Computed values

DD-r2SCAN predicts that Ga on Si's site next to interstitial H in alpha-quartz SiO2 [P3221] (net spin 0 μB at charge 0 and 1 μB at charge -1) (remark: it has rearranged away from the named sites; one charge is never the lowest (negative U); one vibration describes it poorly; from an extrapolated curve; such values missed their lab check) has a S_HR in charge state -1, from the geometry of charge state 0 of 81. HISS predicts that Ti on In's site near the interface of amorphous HfO2 on amorphous In2O3 (3.0 Å into the amorphous In2O3 from interface 1) (remark: one site in one model; a metastable level in HSE06; the same calculation in HSE06 missed its lab check) has a (+2/+1) charge transition level above the a-In2O3 VBM of 1.30 eV. B2GP-PLYP-D3(BJ)//ωB97X-D3(BJ) predicts that the gas-phase dissociative electron attachment e⁻ + Ta(NMe2)4 → Ta(NMe2)3 + NMe2⁻ (remark: not checked against measurements) has a 0 K thermochemical limit for the reaction of 3.16 eV. scalar-relativistic LDA predicts that a free pair of neutral silicon atoms (lowest state identified, atoms colliding head-on, vs. initial relative kinetic energy) (remark: not checked against measurements) has a distance of closest approach r_0 at E = 1000 eV of 0.3907 Å and a distance of closest approach r_0 at E = 3000 eV of 0.2382 Å. optB88-vdW//rev-vdW-DF2 gives the reaction AlH2(acac)* → AlH(acac)* + H* on Al/Rh-terminated RhAl(110) (acac: acetylacetonate) (remark: this method puts whole depositions too far uphill) a reaction energy for separately adsorbed reactants and products of -0.03 eV. PBE0-D3(BJ)//ωB97X-D3(BJ) gives the gas-phase dissociative ionization e⁻ + ZrF2(NMe2) → ZrF2 + NMe2⁺ + 2 e⁻ (remark: not checked against measurements; a ground state's spin is unsure; the ion is taken intact, though it has a lower isomer) a 0 K thermochemical limit for the reaction of 12.72 eV. r2SCAN+rVV10 gives a C atom (bonded to 2 H and 2 C; one of 2 alike) of intact adsorbed BuNH2 on (-111)-oriented monoclinic HfO2 after surface hydroxylation (2.3 × 10¹⁴ terminal and 2.3 × 10¹⁴ bridging OH groups/cm²) (coverage = 0.76/nm2) an interatomic distance between bonded C and H atoms of 1.10 Å, a r(C-C) of 1.52 Å and a height z (z = 0 at the top heavy atom of the adsorbate-free surface) of 2.2 Å. a collision-limit estimate on ωB97M-V//PBE0-D3(BJ) predicts that the gas-phase reaction AlMeCl2(NCMe) → AlMeCl2 + MeCN (NCMe: acetonitrile) (remark: not checked against measurements) has an upper-bound log10 k(p→∞) at 200 °C, with k in s⁻¹ of 6.4, an upper-bound log10 k(p→∞) at 300 °C, with k in s⁻¹ of 8.2 and an upper-bound log10 k(p→∞) at 400 °C, with k in s⁻¹ of 9.5. ωB97M-V//PBE0-D3(BJ) predicts that the gas-phase reaction SnH3(iPr) → SnH4 + propene (remark: not checked against measurements) has a reaction enthalpy ΔH_r at T = 298 K of 88.8 kJ/mol, a Δ_rG (298 K, 1 bar) of 47 kJ/mol, a Δ_rG (500 K, 1 bar) of 18 kJ/mol and a Δ_rG (700 K, 1 bar) of -10 kJ/mol. r²SCAN predicts that a Ga atom (bonded to 4 O at 1.81 to 1.91 Å) in amorphous InGaZnO_x (In/Ga/Zn molar ratio 4/1/1) (pristine structure from quench run 2) (remark: such values missed their lab check; a learned potential made the glass) has a nuclear quadrupole coupling constant C_Q of ⁷¹Ga of 17.3 MHz and an EFG asymmetry parameter η of 0.80. r2SCAN-D4//ωB97X-D3(BJ) gives the gas-phase ion-pair formation e⁻ + ScMe3 → ScMe2⁺ + CH3⁻ + e⁻ (remark: not checked against measurements) a 0 K thermochemical limit for the reaction of 8.78 eV. optB88-vdW//rev-vdW-DF2 predicts that the elementary step CH3CHCH* + * → CH3CCH* + H* on Rh(111) (remark: the same calculation in rev-vdW-DF2 missed its lab check) has an intrinsic activation energy of the surface step, from the adsorbed reactant of 0.28 eV. harmonic transition-state theory on r2SCAN+rVV10//rev-vdW-DF2 predicts that the reaction CH2CHCHCCHCH* → CHCHCCHCH* + CH2* on Cu(111) (remark: the same calculation in rev-vdW-DF2 missed its lab check on barriers; the saddle has no imaginary mode on a rigid slab) has a log10 k_fwd (s⁻¹) at 200 °C of -1.2, a log10 k_fwd (s⁻¹) at 300 °C of 1.3, a log10 k_fwd (s⁻¹) at 400 °C of 3.1 and a lg(k_rev/s⁻¹) at 300 °C, site-normalised, unit coverages of 10.3. HSE06 on r2SCAN+rVV10 geometries gives wz-AlN:Zn,Zr with 4.17% Zn and 4.17% Zr as percentages of all cation sites (relaxed lattice parameters and positions (zero stress), one Al44Zn2Zr2N48 SQS, no configurational averaging) (remark: this method missed its lab check) a theoretical band gap E_g (counting any defect levels) of 4.84 eV. RPBE + transition-state theory with r2SCAN vibrations gives a vacancy on the copper sublattice in AlCu3 [Pmmn] (with b the longer of the a and b axes) (remark: the same calculation in r2SCAN missed its lab check on diffusion in compounds) a log10 D_d ∥ a (defect diffusivity in cm²/s, T = 300 °C) of -8.1. ωB97M-V without VV10//ωB97X-D3(BJ) predicts that gaseous SnMe2I (name: iododimethyltin) (remark: not checked against measurements) has a mean static electronic polarisability of 16.2 Å^3. PBE0-D3(BJ)//ωB97X-D3(BJ) predicts that gaseous BH(NEtMe) (name: (ethylmethylamido)hydridoboron) (remark: not checked against measurements; the ion is at best metastable) has an EA (adiabatic) of -0.21 eV and a negative-ion vertical detachment energy of 0.04 eV. r²SCAN predicts that yttrium on the carbon site in 3C-CSi (charge state +3, Y relaxed off-center) has a length of each of the 2 shortest Y–Si contacts, counting neighbors of Y and of its unrelaxed position of 2.42 Å, an Y–Si stretching force constant for the 2 nearest Si atoms among the neighbors of Y and of its initial site of 14.4 eV/Å², a length of each of the 4 shortest Y–C contacts, counting neighbors of Y and of its unrelaxed position of 2.53 Å, an Y–C stretching force constant for the 4 nearest C atoms among the neighbors of Y and of its initial site of 3.0 eV/Å², an interatomic distance between Y and the 3rd through 4th nearest of the silicon atoms neighboring it or its unrelaxed position of 2.79 Å and a radial force constant for the 3rd to 4th shortest Y–Si contacts (counting Si atoms neighbouring Y or its unrelaxed site) of 6.3 eV/Å². HSE06-D3(BJ)//r2SCAN+rVV10 gives the reaction AsH3(g) → AsH2* + H* (dissociative adsorption) at facing atoms of two dimer rows (bare Si and bare Si) on clean Si(001)-2×1 (2.36 nm² cell) (remark: r2SCAN+rVV10 missed its lab check on barriers; a state with two lone dangling bonds may have a lower, spin-polarized form) an activation energy from the adsorbed state of 0.19 eV, a TS energy vs. separated reactants of -1.01 eV and a reverse activation energy of 1.31 eV. scalar-relativistic r2SCAN gives the isolated neutral Si–Ba diatomic system (lowest electronic state found, positive when Ba carries the partial positive charge) a net electric dipole at a pair distance of 2 Å of 6.86 D, a net electric dipole at a pair distance of 2.2 Å of 7.59 D and a net electric dipole at a pair distance of 2.4 Å of 6.86 D. transition-state theory with Eckart tunneling on ωB97M-V//ωB97X-D3(BJ) gives the gas-phase silylation Nb((CH3)3CN)(N(CH3)2)3 + SiH4 → Nb((CH3)3CN)(N(CH3)2)2(SiH3) + HN(CH3)2 (remark: not checked against measurements) a log10(k_∞/cm³ molecule⁻¹ s⁻¹) at 100 °C of -29.1, a log10(k_∞/cm³ molecule⁻¹ s⁻¹) at 200 °C of -25.5, a log10(k_∞/cm³ molecule⁻¹ s⁻¹) at 300 °C of -23.2 and a log10(k_∞/cm³ molecule⁻¹ s⁻¹) at 400 °C of -21.5. r²SCAN predicts that Ga2O3 [C2/m] (β-gallia-type structure, axes b < c < a, β = 104°, in biaxial tension in (010), equal strains in the plane, free along its normal) (remark: past the first instability in r2SCAN) has an out-of-plane strain at 14% biaxial strain of -3.8 % and an out-of-plane strain at 16% biaxial strain of -3.7 %. dielectric-dependent range-separated hybrid r2SCAN gives W vacancy (V_W) in an unsupported 2H-WSe2 monolayer (remark: such values missed their lab check) a (1-/2-) defect level above the top of the valence band of 2.28 eV, a (1-/2-) defect level below the bottom of the conduction band of 0.30 eV and a (-1/-2) transition level referenced to vacuum of -3.49 eV. optB88-vdW//rev-vdW-DF2 predicts that CCCCC* → CCCC* + C* on Mo(321) (remark: not checked against measurements) has a reaction energy for separately adsorbed reactants and products of 0.01 eV.